Simulation summary

| crystal | case | functional | remark | activation energy relative to the separately adsorbed reactants [eV] |
|---|---|---|---|---|
| reaction of Al(CH3CH(CH2)CH3)3Cl* with TaCl4* to form Al(CH3CH(CH2)CH3)2Cl* and Ta(CH3CH(CH2)CH3)Cl4* on aluminum-terminated Al3Ta(110) | - | rev-vdW-DF2 | this method missed its lab check; the program warned about an electronic state; the surface itself rearranges | 2.09 |
| elementary step TiCl4* + SiH3* → TiCl3* + SiH3Cl* on Si-terminated C54-TiSi2(111) | - | optB88-vdW//rev-vdW-DF2 | the same calculation in rev-vdW-DF2 missed its lab check; further bonds break past the saddle | 0.43 |
| reaction HCOOH* + I* → HCOO* + HI* on the Cu(111) surface | - | r2SCAN+rVV10//rev-vdW-DF2 | the same calculation in rev-vdW-DF2 missed its lab check; the top lies below the separated reactants or products | 1.23 |
| reaction TiF4* + Al* → TiF3* + AlF* on Al-terminated γ-TiAl(110) | - | rev-vdW-DF2 | this method missed its lab check; the saddle is only one stage's, and another may be higher; DFT didn't follow the whole path | 0.40 |
| reaction Ru(Me-amd)2* + H* → Ru(Me-amd)* + HMe-amd* on Ru(10-11) | HMe-amd: N,N'-dimethylacetamidine, Me-amd: N,N'-dimethylacetamidinate | optB88-vdW//rev-vdW-DF2 | the same calculation in rev-vdW-DF2 missed its lab check; the saddle is only one stage's, and another may be higher; DFT didn't follow the whole path | 2.25 |
| the reaction hfac* + H2O2* → Hhfac* + OOH* on Ir(111) | Hhfac: hexafluoroacetylacetone (enol), hfac: hexafluoroacetylacetonate | rev-vdW-DF2 | this method missed its lab check; a lower minimum lies just before the saddle; the top lies below the separated reactants or products | -0.09 |
| reaction Al(C2H5)3Cl* + Ti(N(CH3)2)2Cl* → Ti(N(CH3)2)2(C2H5)Cl* + Al(C2H5)2Cl* on Al-terminated Al3Ti(110) | - | RPBE//rev-vdW-DF2 | only an estimate, as no saddle converged | 1.49 |
| the reaction CH2CHCHCH2* + O* → CH2CHCCH2* + OH* on Mo(110) | - | optB88-vdW//rev-vdW-DF2 | the same calculation in rev-vdW-DF2 missed its lab check | 1.43 |
| elementary step Nb(CH3O)* + H* → Nb* + CH3OH* on NbSi2(10-12) with Si termination | - | rev-vdW-DF2 | this method missed its lab check; a much lower path may exist | 2.44 |
| reaction CCHCHCHCCH2CH2CHO* + O* → CCHCHCHCCH2CH2CO* + OH* on the Rh(111) surface | - | RPBE//rev-vdW-DF2 | - | 0.90 |
| elementary step AlH3F* + RuF4* → RuHF4* + AlH2F* on Al-terminated RuAl(100) | - | rev-vdW-DF2 | this method missed its lab check; the barrier may be too low, as DFT didn't follow the whole path | 1.76 |
| reaction of adsorbed WOCl4 with adsorbed Si to form adsorbed WOCl3 and adsorbed SiCl on the Si-terminated (112) surface of WSi2 in the tetragonal structure | - | optB88-vdW//rev-vdW-DF2 | the same calculation in rev-vdW-DF2 missed its lab check; the saddle has no imaginary mode on a rigid slab; the barrier may be far too high, as the path may not begin at the reactant's lowest pose | 0.56 |
| β-Mo2N(001) surface reaction MoNF2(ad) + H(ad) → MoNF(ad) + HF(ad) (Mo/N termination) | - | RPBE//rev-vdW-DF2 | - | 1.69 |
| reaction Co(iPr-amd)2* + H* → Co(iPr-amd)* + HiPr-amd* on Co/Si-terminated CoSi(100) | HiPr-amd: N,N'-diisopropylacetamidine, iPr-amd: N,N'-diisopropylacetamidinate | RPBE//rev-vdW-DF2 | close to its periodic image, so may depend on the cell's size; the barrier may be far too high, as the path may not begin at the reactant's lowest pose | 1.06 |
| elementary step Sc(CH3CH(CH2)CH3)I2* + H* → ScI2* + CH3CH(CH3)CH3* over Al3Sc(111) with mixed Al/Sc termination | - | rev-vdW-DF2 | this method missed its lab check; the saddle is only one stage's, and another may be higher; DFT didn't follow the whole path | 0.77 |
| reaction C2H5* + O* → C2H4* + OH* on the Ni(111) surface | - | RPBE//rev-vdW-DF2 | - | 1.12 |
| surface reaction SiH4* + F* → SiH3* + HF* on the Si-terminated (112) surface of tetragonal MoSi2 | - | optB88-vdW//rev-vdW-DF2 | the same calculation in rev-vdW-DF2 missed its lab check | 2.05 |
| IrCl(CO)3 + AlH3 → Ir(CO)3 + AlH3Cl reaction with all species adsorbed on Al/Ir-terminated IrAl(110) | - | r2SCAN+rVV10//rev-vdW-DF2 | the same calculation in rev-vdW-DF2 missed its lab check; a bond is so stretched that an adsorbate may be little more than its pieces; the path may rise further; the barrier may be far too high, as the path may not begin at the reactant's lowest pose; only an estimate, as no saddle converged | 1.10 |
| reaction Ru(acac)3* + H* → Ru(acac)2* + Hacac* on Ru/Si-terminated CsCl-type RuSi(110) | Hacac: acetylacetone (enol), acac: acetylacetonate | optB88-vdW//rev-vdW-DF2 | the same calculation in rev-vdW-DF2 missed its lab check; the path may rise further; only an estimate, as no saddle converged | 1.10 |
| Si3H8* + F* → SiH3SiH2SiH2* + HF* on Si-terminated TaSi2(10-12) | - | r2SCAN+rVV10//rev-vdW-DF2 | the same calculation in rev-vdW-DF2 missed its lab check; a lower path, on which other bonds change too, may exist; only an estimate, as no saddle converged | 2.04 |
| reaction NH3* + O* → NH2* + OH* on the Co(0001) surface | - | RPBE//rev-vdW-DF2 | a lower minimum lies just before the saddle | 0.96 |
| elementary step TiNI3* + H* → TiNI2* + HI* on N/Ti-terminated TiN(100) | - | r2SCAN+rVV10//rev-vdW-DF2 | the same calculation in rev-vdW-DF2 missed its lab check | 1.76 |
| reaction between surface-bound NH3 and one chlorine adatom to give NH2 and HCl, both adsorbed, on the N-terminated (10-11) face of epsilon-phase TaN | - | optB88-vdW//rev-vdW-DF2 | the same calculation in rev-vdW-DF2 missed its lab check; freeing the products takes more than this barrier; only an estimate, as no saddle converged; a reactant or product has no intact minimum | 2.00 |
| reaction H2O* + Br* → HBr* + OH* on the W(110) surface | - | optB88-vdW//rev-vdW-DF2 | the same calculation in rev-vdW-DF2 missed its lab check | 1.21 |